Within r2SCAN+rVV10, Ce<sub>2</sub>Cs<sub>3</sub>NpTe<sub>6</sub> [C2/m, no. 12] is found to have a density-of-states mass of conduction electrons of 14 m_e, an effective DOS N<sub>c</sub> (T = 300 K) of 1.3e+21 cm⁻³, an energy of the next same-spin conduction band above the lowest conduction band of 0.00 eV, a valence band DOS mass of 14 m_e, a N<sub>v</sub> at 300 K of 1.3e+21 cm⁻³ and an energy separation to the next valence band of the same spin of 0.00 eV. Gd<sub>4</sub>O<sub>9</sub>Sr<sub>3</sub> [R3, no. 146] was studied in r2SCAN, where its density-of-states mass of conduction electrons equals 0.42 m_e, its effective DOS N<sub>c</sub> (T = 300 K) equals 6.7e+18 cm⁻³, its energy of the next same-spin conduction band above the lowest conduction band equals 0.87 eV, its energy of the opposite-spin conduction band minimum above the CBM equals 0.06 eV, its hole effective mass equals 4.4 m_e and its valence band DOS mass equals 5.1 m_e. Within r2SCAN+rVV10, I<sub>5</sub>SbTl<sub>2</sub> [C2/m, no. 12] is found to have a Sb–I nearest-neighbor distance of 3.00 Å and a Tl–I nearest-neighbor distance of 3.44 Å. Within r2SCAN, strontium titanate [P4mm, no. 99] is found to have an avg. Bader charge (Sr) of 1.63 e, an avg. Bader charge (Ti) of 2.33 e and an avg. Bader charge (O) of -1.32 e. Within r2SCAN, La<sub>2</sub>PtSn<sub>2</sub> [C2/m, no. 12] is found to have a ρλ along the worst axis of 44.4 ×10⁻¹⁶ Ω m². CoO<sub>4</sub>Sr<sub>2</sub> [Pmmn, no. 59] was studied in r2SCAN+U, where its spin polarization P of the electric current equals 100 %. Co<sub>3</sub>MnO<sub>8</sub> [R-3m, no. 166] was studied in HSE06, where its theoretical band-gap energy equals 2.4 eV. Within r2SCAN+U, MgNiO2 [R-3m] is found to have a stiffness coefficient c<sub>11</sub> of 355 GPa, a stiffness coefficient c<sub>12</sub> of 109 GPa, a stiffness coefficient c<sub>13</sub> of 108 GPa, a stiffness coefficient c<sub>33</sub> of 341 GPa, a stiffness coefficient c<sub>44</sub> of 120 GPa and a stiffness coefficient c<sub>14</sub> of -1.4 GPa. Hf<sub>4</sub>Sc<sub>3</sub>Zr<sub>2</sub> [P-1, no. 2] was studied in r2SCAN, where its DOS at the Fermi level equals 0.80 per eV per atom. FeNi9Al2 [P4/mmm] was studied in r2SCAN, where its shear modulus G equals 106 GPa, its Young's modulus (Y) equals 272 GPa, its Poisson's coefficient ν equals 0.28, its density equals 8.08 g/cc, its bulk modulus (K) equals 205 GPa and its A<sub>U</sub> equals 1.1. HfNbSb [Pmmn, no. 59] was studied in r2SCAN, where its average interband ε₂ between 800 and 2500 nm equals 39. Within r2SCAN, YbSnTeO6 [P312] is found to have an Yb 5d orbital occupancy per atom of 0.8, an occupied Yb 5d band center relative to the Fermi level of -6.24 eV, an Yb 4f orbital occupancy per atom of 13.5, an occupied Yb 4f band center relative to the Fermi level of -0.75 eV, a Sn 5s orbital occupancy per atom of 0.7 and an occupied Sn 5s band center relative to the Fermi level of -9.60 eV. HgI<sub>6</sub>U<sub>2</sub> [P-31m, no. 162] was studied in r2SCAN+rVV10 shifted to the HSE06 gap, where its ordinary-ray index of refraction at a wavelength of 589 nm equals 2.22 and its RI at 589 nm (along c) equals 2.15. Within r2SCAN+rVV10, HgInUCl6 [P-31c] is found to have a volume per atom of 34 Å^3/atom. Within r2SCAN+rVV10, Cl<sub>6</sub>CsHgSb [P312, no. 149] is found to have an E<sub>hull</sub> of 76 meV per atom, an E<sub>coh</sub> per atom of 2.61 eV per atom, a density of 3.53 g/cc and a formation energy per atom including spin-orbit coupling of -1.251 eV per atom. Au<sub>3</sub>Ca<sub>2</sub>Y [Cmmm, no. 65] was studied in r2SCAN, where its avg. Bader charge (Ca) equals 1.39 e, its avg. Bader charge (Y) equals 1.73 e and its avg. Bader charge (Au) equals -1.50 e.